DFT results

We ran RPBE//rev-vdW-DF2 on MoOCl3 adsorbed on Si-terminated tetragonal MoSi2(112) (remark: the same calculation in rev-vdW-DF2 missed its lab check; some starts fell apart, so it may be short-lived) and found that its adsorption energy, with more negative values meaning stronger binding is -1.42 eV and its reaction energy to form it from solid molybdenum and gaseous HCl, H2O and H2 is -2.07 eV.
We ran r2SCAN+rVV10 on HF adsorbed on diamond(111), with one H on each top C atom (coverage 1.14 per nm², intact) (remark: not checked against measurements) and found that its E_ad (negative values indicate attraction to the surface) is -0.13 eV.
When adsorbed O2 on clean RuO2(110) (coverage 0.85 per nm², intact) is calculated with rev-vdW-DF2 (remark: the same calculation in r2SCAN+rVV10 missed its lab check), the E_ad (negative values indicate attraction to the surface) is -1.48 eV.
We ran r2SCAN+rVV10 on SF4 adsorbed on the α-cristobalite SiO2 (101) surface (4.9 single silanols nm⁻²) (coverage 0.61 per nm², intact) (remark: this method missed its lab check) and found that its E_ad (negative values indicate attraction to the surface) is -0.55 eV.
When NiCp2 adsorbed on amorphous Al2O3 with 7.2 OH per nm² (coverage 0.90 per nm², intact) is calculated with ωB97M-V//r2SCAN+rVV10 (remark: not checked against measurements; one small patch, and a learned potential made the glass; the surface is metastable, as it has a lower form), the E_ad (negative values indicate attraction to the surface) is -0.92 eV.
We ran r2SCAN+rVV10//rev-vdW-DF2 on CH3CH2I adsorbed on the Ir(111) surface (remark: the same calculation in rev-vdW-DF2 missed its lab check) and found that its adsorption energy, with more negative values meaning stronger binding is -1.42 eV and its energy of formation from CH4(g), HI(g) and H2(g) is -0.03 eV.
We ran r2SCAN+rVV10//rev-vdW-DF2 on Br(ads) on Si-precovered, Si-terminated C54-TiSi2(111) (8.8 Si adatoms per nm²) (1.36 nm² cell) (remark: the same calculation in rev-vdW-DF2 missed its lab check on clean surfaces) and found that its adsorption energy, with more negative values meaning stronger binding is -2.84 eV and its ΔE_ads relative to the clean surface (positive = weaker adsorption) is 0.06 eV.
When CH2CHCCH adsorbed on the Cu(111) surface is calculated with r2SCAN+rVV10//rev-vdW-DF2 (remark: the same calculation in rev-vdW-DF2 missed its lab check), the adsorption energy, with more negative values meaning stronger binding is -1.89 eV and the energy of formation from CH4(g) and H2(g) is 5.74 eV.